Calculated properties

Crystal & Case & Theory & Remark & Result \\
\hline
otherwise H-saturated Si(110) surface & band of the bend of SiH bonded to Ge and two Si (2 modes per cell) at the reacting site after the step Si2H6(g) → Si2H5* + H* (at two bonded surface atoms (bare Ge and bare Ge)), cell area 1.3 nm² & GGA-PBEsol & not checked against measurements; the product may have lower forms & IIR per cell (E ⊥ surface) 1.4 km/mol \\
hydroxylated (101) face of α-cristobalite SiO₂ with 4.9 OH nm⁻² present as single silanols & band of the O-H stretch of OH bonded to Hf (the lower in wavenumber of 2 such; one mode per cell) at the reacting site after the step Hf-O-H* + SiH3(NiPr2) → Hf-O-SiH3* + HNiPr2 (earlier: HfCl4 binds at O-H and loses Cl as HCl, then H2O replaces the grafted group's Cl with OH, releasing HCl (three times)), cell area 1.6 nm² & GGA-PBEsol & not checked against measurements; the product may have lower forms & IIR per cell (E ⊥ surface) 19 km/mol \\
hydroxyl-terminated α-Al₂O₃(0001) (15.3 μ-OH/nm²) & band of the antisymmetric Mo-F stretch of F bonded to Mo (mixed with the skeletal bend at Al bonded to six O; one mode per cell) at the reacting site after the step O-H* + O-MoF5* → (O)2MoF4* + HF (earlier: MoF6 binds at O-H and loses F as HF), cell area 1.4 nm² & GGA-PBEsol & not checked against measurements; the product may have lower forms; less sure, as it couples to atoms that were held; rough, from few k-points & infrared intensity per cell, sum of the two in-plane polarizations 50 km/mol \\
NH₂/NH-terminated β-Si₃N₄(0001) (6.0 NH₂ nm⁻², 6.0 NH nm⁻²) & band of the rock of CH3 bonded to Si (the 2nd highest in wavenumber of 3 such; one mode per cell) at the reacting site after the step N-H* + SiMe3Cl → N-SiMe2Cl* + CH4, cell area 1.5 nm² & rev-vdW-DF2 & not checked against measurements; the product may have lower forms & IIR per cell (E ⊥ surface) 2.0 km/mol \\
hydroxylated monoclinic HfO2(-111), with 2.3 terminal OH and 2.3 bridging OH per nm² & band of the skeletal bend at Si bonded to two C, N and O (mixed with the Hf-O stretch of O bonded to Hf and Si; the higher in wavenumber of 2 such; one mode per cell) at the reacting site after the step O-H* + SiMe2(NMe2)2 → O-SiMe2(NMe2)* + HNMe2, 1.3 nm² cell & rev-vdW-DF2 & not checked against measurements; the product may have lower forms; less sure, as it couples to atoms that were held & IIR per cell (E ⊥ surface) 27 km/mol \\
2×1-reconstructed (100) face of germanium with one hydrogen atom chemisorbed on every dimer atom & band of the Ge-H stretch of GeH bonded to three Ge (one mode per cell) at the reacting site before the step Ge-H* + SiMe3(NMe2) → Ge-SiMe3* + HNMe2, cell area 1.3 nm² & GGA-PBEsol & not checked against measurements & IIR per cell (E ⊥ surface) 22 km/mol \\